Crystal  Symmetry  Case  Functional  Remark  Result
conversion of surface-bound cyclo[CH(O)CH2CHCHCHCH] to cyclo[CCHCH2CH(O)CHCH] by O adatoms, with OH* as co-product, on Ru(10-15)  -  -  RPBE//rev-vdW-DF2  -  activation barrier with respect to the separately adsorbed reactants 1.46 eV
isolated system of one neutral lanthanum atom and one neutral platinum atom  -  lowest electronic state identified  scalar-relativistic r²SCAN  -  energy gap between the two lowest electronic configurations found at 1.8 Å 0.34 eV; energy gap between the two lowest electronic configurations found at 2 Å 0.57 eV; energy gap between the two lowest electronic configurations found at 2.2 Å 0.47 eV
clean Mo(110)  -  Al atom (in CH3Al; bonded to C, and to 4 Mo of the surface) of reacted AlHMe2 (split into CH3Al (on Mo), H (on Mo) and CH3 (on Mo)), at a coverage of 0.89/nm²  RPBE ΔSCF on r²SCAN+rVV10 geometries  its lab check passed, but had no case like this; its calibration, in a metal, may not carry over; other products may be lower  Al 2p3/2 BE (vs. EF, one-point calibration to experiment) 71.96 eV
unimolecular decomposition of Si2H4 to 2 SiH2 in the gas phase  -  parent molecule: disilene  ωB97M-V//ωB97X-D3(BJ)  not checked against measurements  0 K bond dissociation energy 2.33 eV
aqueous cleavage of the B-N bond of B(NH2)(OH)-NHB(NH2)2 (a cluster model of boron nitride) by OH⁻  -  3 additional explicit H₂O, etchant at 1 mol L⁻¹, associative reaction path  ωB97M-V/SMD//B3LYP-D4  this method missed its lab check  gas-phase electronic energy component of the Gibbs free energy of activation at 25 °C 3.0 kJ mol⁻¹; continuum solvation component of the Gibbs free energy barrier at 25 °C 3.8 kJ mol⁻¹; ΔZPE‡ at 25 °C 14.8 kJ mol⁻¹; finite-temperature enthalpy correction to the Gibbs free energy barrier (without ZPVE) at 25 °C -6.1 kJ mol⁻¹; contribution of the entropy of activation to ΔG‡ at 25 °C (−TΔS‡) 66.9 kJ mol⁻¹
(110)Si/SiO2 structure  -  Si atom (bonded to 3 O at 1.60 to 1.65 Å and 1 Si at 2.31 Å; 1.3 Å from the defect's centre; 2.1 Å into the amorphous SiO2 from the interface) at an O vacancy (charge 0; 2.5 Å into the amorphous SiO2 from the interface) in a stack  PBEsol ΔSCF on HSE06 geometries  atoms' shifts narrowly missed their lab check; one small model of the interface; the frozen core made Si's shifts 12% too large in test molecules; includes this model's interface dipole  Si 2p binding energy shift with respect to the average in the interior of defect-free silicon 2.33 eV; initial-state (IS) core-level shift ΔEIS of Si 2p, with the mean binding energy inside the defect-free silicon taken as zero 0.72 eV; final-state shift ΔEFS(Si 2p) from the mean line inside defect-free Si 1.61 eV
single Mg impurity atom in a bond-switched amorphous SiO2 network at ordinary density  -  q = 0, average of the lowest-energy sites of the cells  PBEsol on r²SCAN geometries  not checked against measurements; the glass is a bond-switching model  solution energy referenced to bulk Mg 0.54 eV; solution energy with a gas-phase Mg atom as reference -1.17 eV
the gas-phase dissociation Zr(O)H2 → ZrH2 + O  -  -  PBE0-D3(BJ)//ωB97X-D3(BJ)  not checked against measurements  0 K bond dissociation energy 7.67 eV
gas-phase dissociative ionization e⁻ + Et2S2 → CH3CH2SSCH2CH2 + H⁺ + 2 e⁻  -  parent molecule: diethyl disulfide  B2GP-PLYP-D3(BJ)//ωB97X-D3(BJ)  not checked against measurements  thermochemical threshold at 0 K 17.75 eV
cyclo[CH2CH2CH2CHCH] adsorbed on N-terminated ε-TaN(10-11)  -  -  rev-vdW-DF2  this method missed its lab check  adsorption energy, with more negative values meaning stronger binding -2.04 eV; ΔEf [CH4(g)/H2(g) reference] 2.77 eV
gas-phase reaction Te(iBu)2 → Te(iBu) + iBu  -  -  r²SCAN-D4//PBE0-D3(BJ)  -  enthalpy of bond dissociation at 298 K 197.5 kJ mol⁻¹
isolated K atom on a suspended pristine InSe monolayer  -  adatom at its adsorption site, supercell with 64 sheet atoms  r²SCAN+rVV10  the spin state depends on the k-mesh  absolute HOMO level on the vacuum scale, atom side -3.31 eV; lowest unoccupied molecular orbital (LUMO) energy with respect to the vacuum on the atom's side of the sheet -3.25 eV
regular Al-Sn bond near the interface of amorphous Al2O3 on SnO(001)  -  0.7 Å into the SnO from interface 1, total charge 0, reaction: Al-Sn + H2O → Al-OH + H-Sn  HISS + transition-state theory with a kT/h prefactor  one path at one site in one model; an end point may not be fully relaxed; the reactants have a lower arrangement; not checked against measurements  log₁₀ of the forward reaction rate (s⁻¹) including zero-point energy at 125 °C -12.2; log₁₀ of the forward reaction rate (s⁻¹) including zero-point energy at 400 °C -1.7
isolated system of one neutral phosphorus atom and one neutral strontium atom  -  lowest electronic state identified  scalar-relativistic r²SCAN  -  HOMO eigenvalue at an interatomic distance of 1.1 Å -1.94 eV; HOMO eigenvalue at an interatomic distance of 1.2 Å -2.84 eV; HOMO eigenvalue at an interatomic distance of 1.3 Å -2.88 eV; HOMO eigenvalue at an interatomic distance of 1.4 Å -2.94 eV; HOMO eigenvalue at an interatomic distance of 1.5 Å -3.01 eV; HOMO eigenvalue at an interatomic distance of 1.6 Å -2.88 eV
free-standing β-Ga2O3 (001) slab (C2/m phase) with 6 cation layers  -  Miller indices referred to a 12.2 × 3.0 × 5.8 Å cell, 2×1 surface cell, 2 HF adsorbed per 37 Å² cell on each surface  r²SCAN+rVV10  not checked against measurements  effective coordination number (ECN) in cation layer 1 from the surface, top and bottom averaged 4.9; effective coordination number (ECN) in cation layer 2 from the surface, top and bottom averaged 4.9; effective coordination number (ECN) in cation layer 3 from the surface, top and bottom averaged 4.9
(010)-oriented monoclinic HfO2 between two (001)-oriented TiN electrodes  -  Hf atom (bonded to 4 O at 1.94 to 2.08 Å and 1 F at 2.06 Å; bonded to the added F; 3.4 Å into the monoclinic HfO2(010) from the electrode's outer plane) at interstitial F (2.0 Å into the monoclinic HfO2(010) from the electrode's outer plane) in a stack  LAK ΔSCF on r²SCAN geometries  atoms' shifts narrowly missed their lab check; one small model of the interface; the stack has a lower, rebuilt form; includes a wider rearrangement of the stack; atoms move off their sites; a final state screened by an electron from the metal, up to 1 eV under the poorly screened one; the oxide's binding energies are probably too high  Fermi-referenced Hf 4f binding energy of the solid minus the vacuum-referenced value for HfF4 gas -7.85 eV
amorphous In-Ga-Zn-O (In:Ga:Zn = 4:2:3)  -  O atom (bonded to 1 In, 1 Ga and 2 Zn; to 1 In and 2 Zn without the defect; 3.22 Å from the defect) at an O vacancy holding two H (charge +2; as one H on metal and a hydroxyl; the missing O was bonded to 3 In and 1 Zn; nearest metals In at 2.0 Å, Zn at 2.1 Å, In at 2.3 Å, In at 2.7 Å and Ga at 3.1 Å)  LAK on r²SCAN geometries  such values missed their lab check; a learned potential made the glass  ¹⁷O C_Q -1.03 MHz
Ir(111), with a quarter layer of O in fcc hollows (2×2)  -  Cl atom (in ClGe; bonded to Ge) of reacted GeCl4 (split into ClGe (on Ir) and 3 × Cl (on Ir)), coverage 0.98 per nm²  r²SCAN+rVV10  other products may be lower  d(Cl–Ge) 2.10 Å; height along the surface normal, measured from the adsorbate-free slab's topmost heavy atom 2.8 Å
Cp–SiCl3 bond cleavage in adsorbed cyclo[CH(SiCl3)CHCHCHCH] on Si-terminated tetragonal MoSi2(112) (both fragments adsorbed)  -  -  rev-vdW-DF2  the saddle is mainly another motion than the bond's breaking  breaking Si-C bond distance at the TS 2.11 Å; modulus of the imaginary harmonic frequency of the transition structure on a rigid slab 30 cm^-1; net QTAIM charge on the adsorbate in the transition state -0.55 e; ΔZPE‡ (forward) -0.05 eV
Ag at the Cu Σ11 (332) symmetric tilt GB with [1-10] tilt axis (fcc)  -  solute replacing Cu at 0.7 Å from the GB plane, coverage of 1 atom per 1.20 nm²  r²SCAN  this method missed its lab check  solute binding energy relative to a substitutional site in bulk Cu, negative if bound -0.21 eV
bare monoclinic HfO2(001)  -  Cl atom (bonded to 2 Hf of the surface) of reacted BCl3 (split into BCl2 (on Hf and O) and Cl (on Hf)), coverage 0.95 per nm²  PBEsol ΔSCF on r²SCAN+rVV10 geometries  its lab check passed, but had no case like this; the surface is metastable, as it has a lower form; other products may be lower  Cl 2p3/2 core ionization energy (relative to the vacuum level of the surface with no adsorbate, calibrated using one experimental peak) 204.23 eV
fcc Co  -  substitutional Cr  GGA-PBEsol  the same calculation in RPBE missed its lab check  relaxation volume -0.6 Å³; rate of change of formation energy with (111) in-plane biaxial tensile strain 14 meV/%; dE_f/dε (uniaxial stress ∥ [100], tensile ε > 0) 3 meV/%
amorphous In-Ga-Zn oxide (In:Ga:Zn = 1:3:6)  -  In atom (bonded to 6 O; 3.85 Å from the defect) at an O vacancy holding one H (charge +1; as H on metal; the missing O was bonded to 1 In, 1 Ga and 2 Zn; nearest metals Ga at 1.9 Å, Zn at 2.0 Å, Zn at 2.4 Å, In at 2.8 Å and Zn at 3.6 Å)  LAK on r²SCAN geometries  such values missed their lab check, which had only other elements; a learned potential made the glass; the sign means little, as η is near 1  ¹¹⁵In NMR quadrupolar coupling parameter C_Q -173 MHz
fragmentation of an isolated MoF5(NH2) molecule into MoF5⁻ and NH2 upon electron attachment  -  -  PBE0-D3(BJ)//ωB97X-D3(BJ)  not checked against measurements  thermochemical threshold at 0 K -1.05 eV
amorphous In-Ga-Zn-O (In:Ga:Zn = 10:1:1)  -  O atom (bonded to 3 In; to 4 In without the defect; 3.66 Å from the defect) at an O vacancy (charge 0; the missing O was bonded to 4 In; nearest metals In at 1.7 Å, In at 2.3 Å, In at 2.6 Å, In at 2.7 Å and Ga at 3.4 Å)  r²SCAN  such values missed their lab check; a learned potential made the glass; it may ionize in a larger cell  ¹⁷O C_Q -3.24 MHz; EFG asymmetry parameter η 0.87
a free-standing (111) film of 5 cation layers cut from polar orthorhombic (Pca21) ZrO2  -  polar axis c, in-plane lattice relaxed, with areas as cut, bare  PBEsol on r²SCAN+rVV10 geometries  not checked against measurements  parent bulk phase energy with the monoclinic (P21/c) bulk set to zero 52.3 meV per cation; difference in vacuum energy level, positively poled face minus negatively poled face -1.41 eV
oxidation by CH3COOOH in aqueous solution of the Ge–Si bond in SiGe under native oxide (modeled as a Ge(OSiH3)(SiH3)2-SiH3 cluster)  -  1 M etchant, +3 explicit H2O, multi-step oxidation  ωB97M-V/C-PCM//B3LYP-D4  this method missed its lab check; the change with temperature is unreliable; ωB97M-V's barriers for Ge and SiGe are far above those from measured etch rates  per-bond log10 TST rate (rate in s⁻¹) for 1 M etchant at T = 80 °C -2.3
ZrN  Fm-3m  random vacancies on the Zr sublattice, concentration 24% on the zirconium sublattice, 12.0 per 100 sites overall  GGA-PBEsol  -  typical Zr–Zr NN distance 3.13 Å; typical dNN(Zr→N) 2.08 Å; typical N–N NN distance 2.96 Å
diamond cubic Si  Fd-3m  vacancy of Si next to a vacancy of Si, charge +1, spin 1/2, about C2h symmetry, nucleus: Si with 4 Si at 2.35 to 2.37 Å, 5.91 Å from the atom with the most spin, mean of 4 alike  DD-PBE0 on HSE06 geometries  the ground state is unsure; not the lowest state that a search found  Voronoi spin population of the atom 0.009 electrons
In- and Nb-codoped o-ZrO2 (Pca2₁), In at 12.5% and Nb at 12.5% of the cation sublattice  -  zero external stress, random alloy modelled by one Zr24In4Nb4O64 SQS  GGA-PBEsol  not checked against measurements  B_VRH 180 GPa; Hill shear modulus, GH 94 GPa
Fe  Im-3m  (110) cleavage through a layer of substitutional Pd on Fe sites, Pd in the uncleaved crystal, Pd areal density 4.55 nm⁻², i.e. 1 per 4 primitive 2D cells, uncharged cell, interlayer spacing 1.97 Å at the cut  GGA-PBEsol  -  Bader charge on Pd -0.69 e; shortest palladium-iron distance 2.415 Å; μ(Pd) 0.52 Bohr magnetons; length increase ΔL perpendicular to the sheet 0.18 Å
the aqueous cleavage of the Si-Si bond of Si(SiH3)(OH)2-SiH3 (a cluster model of silicon) by HF2⁻  -  3 further explicit waters, etchant at 1 mol/L, associative path  ωB97M-V/SMD//B3LYP-D4  this method missed its lab check  maximum Gibbs energy rise from the reactants or any minimum to a later transition state at 25 °C 46.8 kJ mol⁻¹; per-bond log10 TST rate (rate in s⁻¹) for 1 M etchant at T = 25 °C 4.6; log k2 (Eyring, per bond, k2 in M⁻¹ s⁻¹, 25 °C, infinite dilution) 4.6